Q: What does a mean-field microkinetic model on RPBE//rev-vdW-DF2 (worse than guessing on published processes) give for NiAl thermal ALD (Ni(Me-amd)2/purge/Al(C2H5)3/purge) on the Al-terminated (100) surface of NiAl (doses: 10 Pa for 2 s then 100 Pa for 10 s, with 5 s purges, Me-amd: N,N'-dimethylacetamidinate) (remark: this model missed its lab check; growth from the precursor alone may be false; the precursor already loosens a ligand as it lands; the model has no sink for the precursor's carbon, so any that stays limits growth; unlimited, CVD-like growth from an endless supply of gas, off the film's composition, with solid C favoured)?
A: The net Al GPC at 100 °C is 0.00 atoms/nm² and the net Ni GPC at 100 °C is 5.7 atoms/nm².